{"compound": "H-covered Ge(110) with one adatom bound to each topmost Ge", "system": "etch step (*Ge)(*GeH)2Ge• + CHF3(g) → (*Ge)(*GeH)2GeF + CHF2(g) (the dangling bond taking F from CHF3), in-plane cell area of 1.36 nm²", "method": "HSE06-D3(BJ)//r2SCAN+rVV10", "remark": "not checked against measurements", "adsorption energy of the pre-reaction complex (negative if exothermic) [eV]": -0.17, "ΔE_rxn with reactants and products at infinite separation [eV]": 0.67, "reaction energy ΔE_r (free reactants to adsorbed products, desorption excluded) [eV]": 0.54, "desorption energy E_des of the volatile product [eV]": 0.13}
{"compound": "reaction H2* → 2 H* on Ru(10-15) precovered with 3.0 tmm per nm²", "system": "1.35 nm² cell, tmm: trimethylenemethane", "method": "r2SCAN+rVV10//rev-vdW-DF2", "remark": "not checked against measurements; the search may have missed a lower arrangement of the layer", "ΔE_rxn (species adsorbed separately) [eV]": -0.64}
{"compound": "dissociation of adsorbed CH2NH2 into CH2NH* and H* on Al-terminated ZrAl3(110) (D0₂₃ structure)", "method": "harmonic transition-state theory on r2SCAN+rVV10//rev-vdW-DF2", "remark": "the same calculation in rev-vdW-DF2 missed its lab check on barriers", "log10(k_f/s⁻¹) at 200 °C": -1.3, "log10(k_f/s⁻¹) at 300 °C": 1.2, "log10(k_f/s⁻¹) at 400 °C": 3.0, "log10 k_b (s⁻¹ per site, unit coverages) at 300 °C": 3.0}
{"compound": "α-cristobalite SiO2(101) with 4.9 single silanols per nm²", "system": "band of the O-H stretch of weakly hydrogen-bonded OH bonded to Si (one mode per cell) at the reacting site after the step O-H* + Ru(EtCp)(dmpd) → O-Ru(dmpd)* + EtCpH (dmpd = 2,4-dimethylpentadienyl), 1.6 nm² cell", "method": "DFT (PBEsol)", "remark": "not checked against measurements; the product may have lower forms", "I_IR per cell (E ⊥ surface) [km/mol]": 260}
{"compound": "aqueous-phase Si–H scission by NH2O⁻ in the Si(SiH3)F2-H cluster model of Si", "system": "3 extra explicit H2O, [etchant] = 1 M, associative pathway", "method": "PBE0-D3(BJ)/SMD//B3LYP-D4", "remark": "this method missed its lab check", "ΔG‡(25 °C, largest rise from reactants or any earlier minimum, incl. off-path) [kJ/mol]": 52.2, "log10 of the pseudo-first-order Eyring rate constant per bond in s⁻¹ at 25 °C and 1 mol/L etchant": 3.6}
{"compound": "cleavage of the Si–N bond by aqueous H2F3⁻ in the Si(CH2SiH3)(OH)2-NHSiH3 cluster model of SiCN", "system": "3 extra explicit H2O, [etchant] = 1 M, associative pathway", "method": "r2SCAN-D4/SMD//B3LYP-D4", "remark": "this method missed its lab check; the change with temperature is unreliable; ωB97M-V's Si-N barriers are far below those from measured etch rates", "log10 of the pseudo-first-order Eyring rate constant per bond in s⁻¹ at 80 °C and 1 mol/L etchant": 4.2}
{"compound": "clean InP(110)", "system": "reaction Si2H6(g) → SiH3* + SiH3* (dissociative adsorption; SiH3 goes to the In atom and SiH3 to the P atom) at two top atoms that face each other across a trough (bare In and bare P), 1.47 nm² cell", "method": "transition-state theory on HSE06-D3(BJ)//r2SCAN+rVV10", "remark": "r2SCAN+rVV10 missed its lab check on barriers", "log10 of the gas-surface reaction rate per available site (s⁻¹) at a reactant partial pressure of 1 Torr and 400 °C": 0.9, "log10 of the gas-surface reaction rate per available site (s⁻¹) at a reactant partial pressure of 1 Torr and 550 °C": 1.0, "log10 of the gas-surface reaction rate per available site (s⁻¹) at a reactant partial pressure of 1 Torr and 700 °C": 1.2, "log10 of the rate constant (s⁻¹) for reaction from the adsorbed state at 400 °C": 5.5, "log10 of the rate constant (s⁻¹) for reaction from the adsorbed state at 550 °C": 6.6, "log10 of the rate constant (s⁻¹) for reaction from the adsorbed state at 700 °C": 7.4}
{"compound": "SiO2/4H-SiC(1-100)", "system": "C on Si's site (charge -1; spin moment 1 μB; 2.3 Å into the 4H-SiC from the interface; nearest its centre are C at 0.0 Å, C at 1.6 Å and C at 1.6 Å) in a stack", "method": "PBEsol on HSE06 geometries", "remark": "atoms' shifts narrowly missed their lab check; one small model of the interface", "defect-induced C 1s BE shift without final-state effects (mean of 3 atoms 1.6 Å from the defect center) [eV]": 0.19, "initial-state contribution to the defect-induced Si 2p binding-energy shift of an atom 2.6 Å from the defect's center [eV]": -0.45, "initial-state contribution to the defect-induced Si 2p binding-energy shift of an atom 2.7 Å from the defect's center [eV]": -0.48, "defect-induced Si 2p BE shift without final-state effects (mean of 2 atoms 2.8 Å from the defect center) [eV]": -0.45, "initial-state contribution to the defect-induced C 1s binding-energy shift of an atom 2.8 Å from the defect's center [eV]": -2.02, "initial-state contribution to the defect-induced Si 2p binding-energy shift of an atom 2.9 Å from the defect's center [eV]": -0.40}
{"compound": "alpha-tungsten", "system": "diffusion of W-site Ni via W vacancies, path: the lowest for long-range travel", "method": "DFT (PBEsol)", "remark": "this method missed its lab check", "volume of migration, defined as +∂E_m/∂p [Å^3]": 0.0, "strain derivative of the migration barrier for biaxial strain in the (110) plane (tensile positive), minimum over orientations [meV/%]": -55, "biaxial strain sensitivity of the activation energy for migration, (110) plane, tension positive, signed maximum over orientations [meV/%]": 43, "(∂E_m/∂ε)_min over orientations, uniaxial stress along [100], tension positive [meV/%]": -11, "(∂E_m/∂ε)_max over orientations, uniaxial stress along [100], tension positive [meV/%]": 6}
{"compound": "rutile germanium oxide", "system": "Tc on the Ge site, charge +1, spin 1, about C2h symmetry, nucleus: O with 1 Tc at 1.91 Å and 2 Ge at 1.91 to 1.95 Å, 1.91 Å from the atom with the most spin, mean of 2 alike", "method": "DD-PBE0 on HSE06 geometries", "remark": "the ground state is unsure", "isotropic ¹⁷O hyperfine constant A_iso [MHz]": 0.52, "¹⁷O anisotropic hfi parameter (A∥ − a)/2 [MHz]": 1.88, "C_Q(¹⁷O) [MHz]": 4.28, "spin density integrated over the atom's Voronoi cell [electrons]": 0.050}
{"compound": "amorphous In-Ga-Zn oxide (In:Ga:Zn = 2:3:1)", "system": "O atom (bonded to 2 In and 1 Ga; 2.85 Å from the defect) at an O vacancy (charge +2; the missing O was bonded to 2 In, 1 Ga and 1 Zn; nearest metals In at 2.3 Å, Zn at 2.3 Å, In at 2.9 Å, Ga at 2.9 Å and Ga at 3.4 Å)", "method": "DFT (r2SCAN)", "remark": "not checked against measurements; a learned potential made the glass; without the cell's charged background, about 0.2 eV higher per unit of positive charge; with the core hole its sign may differ", "initial-state O 1s binding energy relative to the average for oxygen in the defect-free film [eV]": -0.06, "initial-state ΔBE(O 1s) vs. the same atom without the defect [eV]": 0.08}
{"compound": "hydroxylated C-type (bixbyite) In2O3(111) with 3.4 bridging OH per square nanometre", "system": "etch step *In + *OH + HF(g) + H2O(g) → *In-F + H2O(g) + H2O(g) (HF turning OH into H2O, with H2O as the proton's relay), in-plane cell area of 1.78 nm²", "method": "rev-vdW-DF2//r2SCAN+rVV10", "remark": "not checked against measurements; includes a rearrangement after desorption", "desorption energy E_des of both gas-phase products [eV]": 1.65}
{"compound": "a shorted capacitor of wurtzite ZnO (0001) between Co(0001) electrodes", "system": "8 cation planes thick, hcp Co strained to fit the film, abrupt single-domain model", "method": "PBEsol on r2SCAN+rVV10 geometries", "remark": "not checked against measurements; an electrode reconstructed; carriers spilled into the film in r2SCAN+rVV10, so barriers and fields reflect a pinned band edge, not the interface", "E_z in the film (+z along the out-of-plane polarization) [MV/cm]": 3.9}
{"compound": "Si–Si oxidation by HO2⁻(aq) in silicon modeled as the SiH2(SiH3)-SiH3 cluster", "system": "4 additional explicit water molecules, 1 M etchant, stepwise oxidation", "method": "DLPNO-CCSD(T)/CBS//B3LYP-D4 plus ωB97M-V/SMD solvation", "remark": "this method missed its lab check", "G_rel of the reactant complex (RC) at 25 °C, with the infinitely separated reactants set to zero [kJ/mol]": 17.8, "ΔG‡(TS1) vs. separated reactants (Si–O formation, 25 °C) [kJ/mol]": 37.0, "Gibbs energy of the uncleaved intermediate referenced to infinitely separated reactants at 25 °C [kJ/mol]": 21.9, "Gibbs energy at 25 °C of the second activated complex (formation of Si–O, scission of Si–Si and O–O, transfer of hydrogen) taking the separated reactants as zero [kJ/mol]": 43.7, "ΔG of the product complex vs. separated reactants (25 °C) [kJ/mol]": -499.5}
{"compound": "Y,Mo co-doped antipolar orthorhombic Pbca HfO2 with 6.25% Y and 3.12% Mo on the cation sites", "system": "unstressed, disorder represented by a single Hf29Y2MoO64 quasirandom cell", "method": "DFT (r2SCAN)", "remark": "not checked against measurements", "shortest cell edge in the pseudocubic setting [Å]": 5.021, "intermediate pseudo-cubic cell parameter [Å]": 5.078, "long-axis lattice parameter of the pseudocubic cell [Å]": 5.239}
{"compound": "TiSi2(131) surface step SiHCl2(ad) → SiHCl(ad) + Cl(ad) (Strukturbericht C54, Si/Ti-terminated, cell edges a < b < c)", "method": "optB88-vdW//rev-vdW-DF2", "remark": "not checked against measurements", "ΔE_rxn (species adsorbed separately) [eV]": -0.85}
{"compound": "diamond (carbon)", "system": "vacancy–vacancy complex (V_C–V_C), net magnetization 1 μB (q = -1), 0 μB (q = -2)", "method": "hybrid DFT (HSE06)", "remark": "the spin is unsure; may be a broken-symmetry spin state; such values missed their lab check", "emission FWHM at 0 K for electron capture in charge state -1 [eV]": 0.18, "luminescence band width at 0 K for capture of a hole by the defect with charge -2 [eV]": 0.19}
{"compound": "monoclinic gallia", "system": "O–Zr complex (O_i–Zr_Ga), most stable geometry for each charge state", "method": "DD-r2SCAN", "remark": "the pair may not be bound; the supercell may bias an open shell's anisotropy; not checked against measurements", "strain derivative of the defect formation energy, dE_f/dε, for biaxial tension in the (001) plane, q = +2, E_F at the VBM [meV/%]": -267, "formation energy change per unit tensile strain under [100] uniaxial stress, q = +2, E_F at the valence band maximum [meV/%]": -29}
{"compound": "the aqueous cleavage of the Ga-N bond of Ga(OH)F(H2O)-NHGa(OH)2(H2O) (a cluster model of GaN) by H2O2 (keeping its O-O bond)", "system": "3 further explicit waters, etchant at 1 mol/L, a path on which the metal first binds the new group", "method": "ωB97M-V/C-PCM//B3LYP-D4", "remark": "this method missed its lab check; the metal has fewer neighbors than in many solids, so may react far more easily than its film; the metal may hold too few waters; ωB97M-V's barriers on metals are below measured ones; forms with a further bridge, which can be much lower, were left out", "ΔG‡(25 °C, largest rise from reactants or any earlier minimum) [kJ/mol]": 65.4, "log10 of the pseudo-first-order Eyring rate constant per bond in s⁻¹ at 25 °C and 1 mol/L etchant": 1.3}
{"compound": "product complex of the gas-phase ligand exchange W((CH3)3CN)2(N(CH3)2)2 + BH3 → WH((CH3)3CN)2(N(CH3)2) + BH2N(CH3)2", "system": "singlet state", "method": "PW6B95-D3(BJ)//ωB97X-D3(BJ)", "remark": "not checked against measurements", "ΔH(298 K) relative to separated reactants [kJ/mol]": -198.2}
{"compound": "cyclo[C(CH3)(SiI)CHCHCHCH]* → cyclo[C(CH3)(Si)CHCHCHCH]* + I* on the Sc/Si-terminated ScSi(010) surface (axes c < a < b)", "method": "rev-vdW-DF2", "TS Si···I distance (bond cleavage) [Å]": 3.06, "magnitude of the TS imaginary frequency with the slab atoms held fixed [cm-1]": 26, "total net Bader charge of the adsorbed species in the TS geometry [e]": -1.84, "ΔZPE‡ (forward) [eV]": -0.01}
{"compound": "S/Mo(110) at a coverage of 7.2 atoms/nm²", "system": "recoil ejection of MoS from the surface, MoS incl. shared ligands, outward surface-normal kick, 10 Mo-Mo, 1 Mo-S, 3 S-Mo surface bonds, Mo 1.72 Å below the top atom, 0.84 nm² cell, 0 K", "method": "PBEsol on r2SCAN geometries", "remark": "the same calculation in r2SCAN missed its lab check on differences between elements' cohesive energies", "frozen-geometry removal energy E_rem of neutral MoS [eV]": 11.78}
{"compound": "atomic Cl adsorbed on Si-terminated PtSi(011) (axes b < a < c) precovered with 5.1 F per nm²", "system": "1.58 nm² cell", "method": "rev-vdW-DF2", "remark": "the surface itself rearranges; the layer rearranges into a higher form than its reference, and a lower one may exist", "q_ads (Bader) [e]": -0.68, "Δφ on adsorption [eV]": -0.07, "highest-frequency harmonic mode of the adsorbate [cm-1]": 355}
{"compound": "amorphous InGaO_x (In/Ga = 1/5)", "system": "O atom (bonded to 3 Ga; 3.26 Å from the defect) at interstitial H (charge +1; as a hydroxyl; nearest metals Ga at 2.3 Å, Ga at 2.6 Å, Ga at 2.8 Å, Ga at 2.8 Å and Ga at 2.8 Å)", "method": "HSE06 on r2SCAN geometries", "remark": "such values missed their lab check; a learned potential made the glass", "¹⁷O quadrupolar coupling constant C_Q [MHz]": 6.18}